CH3C(CH2)(CH3)N adsorbed on the (110) facet of Mo5Si3 with Si as the terminating layer by optB88-vdW//rev-vdW-DF2 (remark: the same calculation in rev-vdW-DF2 missed its lab check) → formation energy taking CH4(g), NH3(g) and H2(g) as reference states 1.94 eV
cyclo[CCH2CH2CHCHCH2CH2CH] adsorbed on Ir(111) precovered with 3.9 C per nm², 1.03 nm² surface supercell by optB88-vdW//rev-vdW-DF2 (remark: the same calculation in rev-vdW-DF2 missed its lab check on clean surfaces; the layer rearranges into a higher form than its reference, and a lower one may exist; the search may have missed a lower arrangement of the layer) → formation energy (reference species: CH4(g), H2(g)) 6.98 eV, ΔE_ads relative to the clean surface (positive = weaker adsorption) 0.68 eV
interstitial O in amorphous In-Ga oxide (In:Ga = 1:1), at a site where it rests at charge 0 as a peroxide ion, with O bonded to Ga at 1.89 Å, In at 2.21 Å, and O bonded to In at 2.15 Å, Ga at 2.27 Å, In at 2.37 Å, Fermi level at the conduction band minimum, against ½O2 by DD-PBE0 (remark: a learned potential made the glass; not checked against measurements, and a related check on crystals missed; one site in one model) → energy required to form the defect in charge state 0 1.39 eV, energy required to form the defect in charge state -2 -1.29 eV
CC(O)CHC(CF2)O adsorbed on the Cu (111) facet by r2SCAN+rVV10//rev-vdW-DF2 (remark: the same calculation in rev-vdW-DF2 missed its lab check) → ΔE_f [CH4(g)/H2O(g)/HF(g)/H2(g) reference] 11.11 eV
substitutional N at the O site in a-InGaZnO with In:Ga:Zn = 1:1:2, host O site with Ga/Zn/In/Zn neighbours originally at 1.90/2.08/2.09/2.25 Å, E_F at CB minimum, w.r.t. ½N2 and ½O2 by DD-PBE0 (remark: a learned potential made the glass; not checked against measurements, and a related check on crystals missed; a single hole may be bound too weakly; one site in one model) → energy required to form the defect in charge state 0 4.70 eV
interstitial Cl in amorphous InGaZnO4, at a site where it rests at charge -1 as a chloride ion, with Cl bonded to Ga at 2.35 Å, Zn at 2.54 Å, Fermi level at the conduction band minimum, against ½Cl2 by HSE06 (relaxed in HSE06) (remark: a learned potential made the glass; not checked against measurements; one site in one model) → energy required to form the defect in charge state -1 -0.62 eV
CH adsorbed on the Ru(0001) surface precovered with 3.9 × 10^14 N atoms/cm², 1.02 nm² surface supercell by RPBE//rev-vdW-DF2 (remark: the same calculation in rev-vdW-DF2 missed its lab check on clean surfaces; the search may have missed a lower arrangement of the layer) → formation energy (reference species: CH4(g), H2(g)) 1.37 eV, ΔE_ads relative to the clean surface (positive = weaker adsorption) 0.50 eV
Ta((CH3)3CN)(CH3NCH2)(N(CH3)2)2 adsorbed on Al-terminated Al3Ta(110) by rev-vdW-DF2 (remark: this method missed its lab check) → formation energy relative to Ta(s), CH4(g), NH3(g) and H2(g) 5.18 eV
atomic C adsorbed on Si-terminated hexagonal MoSi2(10-11) by optB88-vdW//rev-vdW-DF2 (remark: the same calculation in rev-vdW-DF2 missed its lab check) → formation energy (reference species: CH4(g), H2(g)) 1.59 eV
Ti(N(CH3)2)(NH2)/TiN(100) (N/Ti-terminated) by rev-vdW-DF2 (remark: this method missed its lab check) → formation energy relative to Ti(s), CH4(g), NH3(g) and H2(g) -0.07 eV
Al(CH3CH(CH2)CH3)(N(CH3)2) adsorbed on Al/Sc-terminated Al3Sc(111) by optB88-vdW//rev-vdW-DF2 (remark: the same calculation in rev-vdW-DF2 missed its lab check) → formation energy relative to Al(s), CH4(g), NH3(g) and H2(g) 2.27 eV
substitutional N at the O site in a-InGaZnO with In:Ga:Zn = 3:1:1, at an O site with original In–O bond lengths of 2.06, 2.06 and 2.17 Å, E_F at the CBM, referenced to ½N2 and ½O2 by DD-PBE0 (remark: a learned potential made the glass; not checked against measurements, and a related check on crystals missed; a single hole may be bound too weakly; one site in one model) → energy required to form the defect in charge state 0 4.26 eV
interstitial Cl in amorphous In-Zn oxide (In:Zn = 1:5), at a site where it rests at charge -1 as a chloride ion, with Cl bonded to Zn at 2.38 Å, Zn at 2.44 Å, Zn at 2.66 Å, Fermi level at the conduction band minimum, against ½Cl2 by r2SCAN meta-GGA (remark: a learned potential made the glass; not checked against measurements; one site in one model; includes a lasting rearrangement of the glass) → energy required to form the defect in charge state -1 -0.58 eV
substitutional N at the O site in a-InGaZnO with In:Ga:Zn = 2:2:1, oxygen position formerly bound to gallium (1.89 Å) and indium (2.08, 2.09 Å), electron chemical potential at the CBM, atomic references ½N2 and ½O2 by HISS (remark: a learned potential made the glass; not checked against measurements, and a related check on crystals missed; one site in one model) → energy required to form the defect in charge state +1 5.06 eV, energy required to form the defect in charge state -1 3.22 eV
an O vacancy near the interface of Al2O3 on Al0.25Ga0.75N(0001), 0.8 Å into the amorphous Al2O3 from interface 1, the Ga face, (0001), of Al0.25Ga0.75N against Al2O3, at a site bonded to 2 Al + 1 Ga, Fermi level at the VBM of Al0.25Ga0.75N, against O2 molecules by HSE06 hybrid DFT (remark: one site in one model; a nearby site is lower; a lower state of another sort isn't counted; a lower structure may be missing; not checked against measurements) → formation energy of the +2 charge state 0.52 eV
interstitial O2 molecule in amorphous In-Ga-Zn oxide (In:Ga:Zn = 5:1:6), void-adjacent site average, E_F = E_CBM, vs. O2(g) by DD-PBE0 (remark: a learned potential made the glass; not checked against measurements, and a related check on crystals missed; without dispersion) → energy required to form the defect in charge state 0 1.24 eV, energy required to form the defect in charge state -1 0.24 eV, energy required to form the defect in charge state -2 -0.36 eV
adsorbed Ti(CH3C(CH2)CH3)Cl3 on the aluminum-terminated (110) surface of Al3Ti by rev-vdW-DF2 (remark: this method missed its lab check) → formation energy relative to Ti(s), CH4(g), HCl(g) and H2(g) -2.73 eV
two H sitting in one O vacancy of amorphous Ga-Zn oxide having Ga:Zn = 2:1, mean over sites, E_F = E_c, versus ½O2 and ½H2 by HSE06 (relaxed in HSE06) (remark: a learned potential made the glass; not checked against measurements) → energy required to form the defect in charge state +2 4.32 eV, energy required to form the defect in charge state 0 4.14 eV
CHCHCHC adsorbed on the Rh (111) facet by rev-vdW-DF2 (remark: this method missed its lab check) → formation energy (reference species: CH4(g), H2(g)) 3.70 eV
substitutional F at the O site in a-InGaZnO with In:Ga:Zn = 1:3:6, fourfold O site in the pristine host with Ga at 1.87 Å and Zn at 1.97, 2.05 and 2.05 Å, E_F = E_C, ½F2 and ½O2 as references by HSE06 (relaxed in HSE06) (remark: a learned potential made the glass; not checked against measurements; one site in one model; the ion has left its site, so it's more like an interstitial near a neutral vacancy; includes a lasting rearrangement of the glass) → energy required to form the defect in charge state -1 0.80 eV
Ni(CH3C(O)CHC(CH2)O) adsorbed on Ni/Si-terminated NiSi(111) by rev-vdW-DF2 (remark: this method missed its lab check) → formation energy relative to Ni(s), CH4(g), H2O(g) and H2(g) 3.52 eV
interstitial F in amorphous In-Ga-Zn oxide (In:Ga:Zn = 2:1:2), at a site where it rests at charge -1 as a fluoride ion, with F bonded to Zn at 1.95 Å, In at 2.09 Å, Fermi level at the conduction band minimum, against ½F2 by HSE06 (relaxed in HSE06) (remark: a learned potential made the glass; not checked against measurements; one site in one model) → energy required to form the defect in charge state -1 -2.50 eV
Ru(PF3)4 on the Ru/Si-terminated CsCl-type RuSi(110) surface by optB88-vdW//rev-vdW-DF2 (remark: the same calculation in rev-vdW-DF2 missed its lab check) → formation energy relative to Ru(s), HF(g), PH3(g) and H2(g) -9.55 eV
H adatom on Mo(110) already carrying 6.2 Br atoms/nm², 1.12 nm² surface supercell by rev-vdW-DF2 (remark: this method missed its lab check on clean surfaces) → ΔE_form, H2(g) reference -0.63 eV, ΔE_ads relative to the clean surface (positive = weaker adsorption) 0.07 eV